Calculated properties

monoclinic K₂TaNbO₆ [Pm] | GGA-PBEsol | cell length a: 4.006 Å | b lattice parameter: 3.980 Å | lattice constant c: 7.994 Å | angle between the a and c axes of the conventional cell: 90.05 °
hexagonal In₂SeS [P6₃mc], sheet, 1 layer | HSE06@PBE | calculated minimum direct band gap: 2.553 eV
Ge4S3Se5 [C2], (100) surface, 10.2 Å film | HSE06@PBE | ionization potential (IP): 6.2 eV
Sr2H2ClBr [P4mm], Se substituting for Cl, 1 in 4 | RPBE | total magnetization of the cell: 0.999 μ_B | highest spin magnetic moment among all atomic sites: 0.367 μ_B
rhombohedral Bi₂Te₃ [R-3m], sheet, 3 layers | PBE+D3(BJ) | hole eff. mass (directional harmonic avg.): 0.300 m0
CdZnBr4 [C2/m] | HSE06@PBE | calculated minimum direct band gap: 4.141 eV
monoclinic W₂Cr₅ [C2/m] | GGA-PBE | DOS within ~0.2 eV of EF: 0.691 states/eV per atom
orthorhombic CrOBr [Pmmn] | rev-vdW-DF2 | total magnetic moment per atom: 1.0 μ_B/atom
monoclinic NbWSi₄ [C2/m], (100) surface, 4.0 Å film | DFT-LDA | electron work function: 4.5 eV
cubic AlF₃ [Pm-3m], Ti atom occupying an Al lattice site, 1 in 8 | PET-OMat-S (machine-learned potential) | substitution energy: 1.3 eV
Hf3TaS3Se5 [Pm] | PBE+D3(BJ) (remark: doubtful) | DOS within ~0.4 eV of EF: 0.254 states/eV per atom
Mg3ZnCd2S3Se3 [P31m] | SevenNet-0 (machine-learned potential) | bulk elastic modulus: 49 GPa
tetragonal TeSe₂ [P4₃2₁2], neutral Te vacancy, 24-atom cell, Se-rich | GGA-PBE | formation energy: 0.6 eV
tetragonal Cd₂ZnS₂Se [I-4m2], (100) surface, 4.1 Å film | GGA-PBEsol | surface energy γ: 0.3 J m-2
β-Si₃N₄, (0001) surface, 4.4 Å film | PBE+D3(BJ) (remark: doubtful: it includes the strain energy of another functional's geometry) | surface energy γ: 3.3 J m-2; vs experiment: Si3N4 (phase not stated): mean surface energy 1.8 J/m² (powder, clean, not oxidised)
SnSSe [P63mc], sheet, 4 layers | optB86b-vdW (remark: doubtful) | ionization potential (IP): 6.5 eV
InAlGa2O6 [Cm] | PBE+D3(BJ) (remark: doubtful: it includes the strain energy of another functional's geometry) | enthalpy of mixing ΔH_mix from the Cm end members InGa₃O₆ and InAl₃O₆: 2.045 meV per atom
chalcopyrite MgSiAs2 [I-42d], P substituting for As, 1 in 16 | rSCAN (remark: doubtful: it includes the strain energy of another functional's geometry) | substitution energy: -0.2 eV
triclinic NaAgCo₂O₄ [P-1] | GGA-PBEsol (remark: doubtful: it relaxed to a cell whose proportions differ from the given one's by over 8%) | hole eff. mass (directional harmonic avg.): 3.304 m0
tetragonal Ru₂Al₃ [I4/mmm], (001) surface, 14.3 Å film | DFT-LDA (remark: doubtful) | DOS within ~0.2 eV of EF: 0.198 states/eV per atom
RuPt4 [I4/mmm], (110) surface, 5.9 Å film | GGA-PBE | surface energy γ: 2.1 J m-2
rhombohedral SnSb₂Te₄ [R-3m], sheet, 1 layer | rVV10 | ionization potential (IP): 5.0 eV
orthorhombic TaMoN₂ [Pmm2] | GGA-PBE | bulk elastic modulus: 338 GPa
orthorhombic BaAg₂SnS₄ [I222], (001) surface, 4.2 Å film | GGA-PBE | ionization potential (IP): 5.7 eV